Calculated properties

Calculations on V₂CrPtN [P4/mmm] with r2SCAN yield a reflectance (450 nm) of 50 %, a reflectance (550 nm) of 56 %, a reflectance (633 nm) of 58 % and a reflectance (650 nm) of 58 %.
With r²SCAN+U, we obtain for NiCoCm₂O₆ [R3̄] a net moment of 3 μB per formula unit and a magnetisation of 0.32 T.